DFT results

A B_{P}[0] center in AsB₄P₂Sb (P4̄m2) (32-atom supercell, elemental reference states) was studied in DFT-HSE06 (remark: doubtful: it includes the strain energy of another functional's geometry), where its E_f equals 3.51 eV.

A V_{Zr}[0] center in O₄Ra₂Zr (I4/mmm) (35-atom supercell, elemental reference states) was studied in DFT-r2SCAN, where its E_f equals 16.28 eV.

A Hᵢ[0] center in NTi₃Zn (P6₃/mmc) (30-atom supercell, elemental reference states) was studied in DFT-HSE06 (remark: doubtful: it includes the strain energy of another functional's geometry), where its E_f equals -0.25 eV.

Within r2SCAN-L, a neutral Y-on-Ir antisite in Y2VIr3 (R-3m) (24-atom cell, from the pure elements) (remark: doubtful: it includes the strain energy of another functional's geometry) is found to have an E_f of 3.64 eV.

Within DFT-PBEsol, a V_{Al}[0] center in Al₃LaNi₂ (P6/mmm) (36-atom supercell, elemental reference states) is found to have an E_f of 2.36 eV.

Within DFT (LDA), a neutral As vacancy (site 3 of 3) in Ga7P2As3Sb2 (P1) (28-atom cell, from the pure elements) (remark: doubtful: it includes the strain energy of another functional's geometry) is found to have an E_f of 3.11 eV.

A V_{Cu}[0] center in Au₂CuTe₄ (C2/m) (28-atom supercell, elemental reference states) was studied in DFT-HSE06 (remark: doubtful: it includes the strain energy of another functional's geometry), where its E_f equals -0.23 eV.

A V_{La}[0] center (14-fold site) in Cu₄La₃P₄ (Immm) (33-atom supercell, elemental reference states) was studied in DFT-HSE06 (remark: doubtful: it includes the strain energy of another functional's geometry), where its E_f equals 3.07 eV.

A neutral In vacancy (7-fold site) in Rh3In4 (R-3m) (28-atom cell, Rh-rich) was studied in BEEF-vdW (remark: doubtful: it includes the strain energy of another functional's geometry), where its E_f equals 1.47 eV.

A V_{Pd}[0] center in PdPt₂Zn₄ (I4/mmm) (28-atom supercell, elemental reference states) was studied in DFT-PBEsol, where its E_f equals 0.91 eV.

Within DFT-HSE06, a Si_{Au}[0] center in AuBa₂Si (R3m) (28-atom supercell, elemental reference states) (remark: doubtful: it includes the strain energy of another functional's geometry) is found to have an E_f of 0.63 eV.

A Naᵢ[0] center in BiNaO₆Zr₂ (C2/m) (30-atom supercell, elemental reference states) was studied in AM05 (remark: doubtful: it includes the strain energy of another functional's geometry), where its E_f equals 0.36 eV.

Within DFT-HSE06, a Cᵢ[0] center in Al₃Au₄ (I4/mmm) (35-atom supercell, elemental reference states) (remark: doubtful: it includes the strain energy of another functional's geometry) is found to have an E_f of 2.53 eV.

Within DFT-r2SCAN, an Oᵢ[0] center in Au₈Ca₃Sn₃ (P1̄) (28-atom supercell, elemental reference states) is found to have an E_f of -2.32 eV.

Within DFT-PBEsol, a V_{Pt}[0] center in Pd₃Pt₂ (I4/mmm) (25-atom host supercell, Pd-rich regime) is found to have an E_f of 1.34 eV.

Within r2SCAN+SOC, a Hᵢ[0] center in Pb₄Se₃Te (I4/mmm) (40-atom supercell, elemental reference states) (remark: doubtful: it includes the strain energy of another functional's geometry) is found to have an E_f of 0.59 eV.

A V_{Au}[0] center in Au₂HfPd (Pmmn) (32-atom supercell, elemental reference states) was studied in optPBE-vdW (remark: doubtful: it includes the strain energy of another functional's geometry), where its E_f equals 1.38 eV.

An Oᵢ[0] center in Ba₃Bi₂FeO₉ (P3̄m1) (30-atom supercell, elemental reference states) was studied in MS0 (remark: doubtful: it includes the strain energy of another functional's geometry), where its E_f equals 0.99 eV.

Within r2SCAN+SOC, a Liᵢ[0] center in Cd₂SSe (Cm) (32-atom supercell, elemental reference states) (remark: doubtful: it includes the strain energy of another functional's geometry) is found to have an E_f of -0.05 eV.

Within PET-OMat-S (machine-learned potential), a neutral W vacancy (site 1 of 2) in W2MoVTe8 (P3m1) (36-atom cell, from the pure elements) (remark: doubtful: it includes the strain energy of another functional's geometry) is found to have an E_f of 2.13 eV.

Within DFT-r2SCAN, a Ge_{Sn}[0] center in Ge₃Sn₂ (I4₁) (30-atom host supercell, Sn-rich regime) is found to have an E_f of -0.07 eV.

Within r2SCAN+rVV10, a neutral Sn-on-Pb antisite (site 5 of 5) in Pb5SnS5Te (P3m1) (36-atom cell, from the pure elements) is found to have an E_f of 0.39 eV.

Within DFT-r2SCAN, a V_{Ti}[0] center (3-fold site) in Al₂C₃Ta₂Ti₃ (R3̄m) (40-atom supercell, elemental reference states) is found to have an E_f of 6.19 eV.

A neutral Cu vacancy in Mn4CuAl5 (P4/mmm) (40-atom cell, from the pure elements) was studied in DFT-PBEsol, where its E_f equals 0.61 eV.